an N vacancy with added O near the interface of Si3N4 on Si(001), 0.1 Å into the Si from interface 1
functional: HSE06 hybrid DFT
remark: one site in one model; not checked against measurements
ΔE<sub>pass</sub> (molecular O<sub>2</sub> reference, E<sub>F</sub> at Si midgap, negative if exothermic): -5.33 eV
passivation reaction energy (negative if exothermic) from H2O, releasing H2 (Fermi level at mid-gap of Si): -2.71 eV

an N vacancy with added O near the interface of Al2O3 on GaN(0001), 1.5 Å into the GaN from interface 1, the Ga face, (0001), of GaN against Al2O3
functional: r2SCAN meta-GGA
remark: one site in one model; the defect moves or rebonds away from this site; includes a wider rearrangement of the stack; not checked against measurements
energy of reaction for passivation, with the atomic chemical potential fixed by O<sub>2</sub> molecules and E<sub>F</sub> at the centre of the GaN band gap (negative if energy is released): -4.26 eV
passivation reaction energy (negative if exothermic) from H2O, releasing H2 (Fermi level at mid-gap of GaN): -1.78 eV